Calculated properties

DFT (r2SCAN) gives Co4KSe4 [Cmmm, no. 65] a density ρ of 4.76 g/cm³, a ΔE vs. competing phases of 28 meV/atom, a cohesive energy Ec of 3.77 eV atom⁻¹ and a total density of states (TDOS) at EF of 0.40 per eV per atom.
r²SCAN+U gives AlNiF6 [R-3, no. 148] a density ρ of 3.80 g/cm³ and a ΔE vs. competing phases of 41 meV/atom.
DFT (r2SCAN) gives CuPb2Ge2O7 [C2/c, no. 15] (remark: the magnetic order is undecided) a net magnetic moment μ of 0.1 μB per atom.
DFT (r2SCAN) predicts that IrLi2P [P6_3/mmc, no. 194] has a K0 of 78 GPa.
r²SCAN+U gives MnCoCa2O5 [Pnma, no. 62] a heat of formation of -2.4 eV atom⁻¹.
r²SCAN+rVV10 gives NiKF4 [Pbam, no. 55] (remark: the magnetic order is undecided) a net magnetic moment μ of 0.2 μB per atom.
r²SCAN+rVV10 gives AsTeI [P3m1, no. 156] a density ρ of 5.72 g/cm³, a ΔE vs. competing phases of -31 meV/atom and a cohesive energy Ec of 2.46 eV atom⁻¹.
hybrid DFT (HSE06) predicts that SnCs2GeCl6 [Fm-3m, no. 225] has a computed electronic band gap of 1.2 eV.
In experiments on LiBH4 (Pnma), the density is 0.666 g/cm³. r²SCAN+D4 gives LiBH4 [F-43m] a density ρ of 0.79 g/cm³ and a ΔE vs. competing phases of 58 meV/atom.
DFT (r2SCAN) predicts that Re2La2O7 [Fd-3m, no. 227] has a maximum atomic magnetic moment μ_max of 1.42 Bohr magnetons, a saturation magnetic polarisation Js of 0.00 T and a lowest energy among non-FM spin configurations, referenced to FM of -111 meV per magnetic atom.
DFT (PBE) predicts that Li5MnO4 [C2/m] has a net magnetic moment μ of 0.0 μB per atom.
DFT (r2SCAN) predicts that FeNiK2O4 [I-4, no. 82] has a computed smallest direct gap of 1.15 eV.
hybrid DFT (HSE06) gives BeCO3 [P4_122, no. 91] a computed smallest direct gap of 8.24 eV.
hybrid DFT (HSE06) gives Mg2KRbH6 [P4/mmm, no. 123] a computed electronic band gap of 3.4 eV.
r²SCAN, static, by perturbation theory predicts that LiCsS [P2_13, no. 198] has a d_powder(ω = 0) of 3.38 pm/V and a maximum co-polarised NLO coefficient d in the static limit of 4.61 pm/V.
hybrid DFT (HSE06) predicts that GePO2F5 [C2, no. 5] has a computed smallest direct gap of 7.38 eV.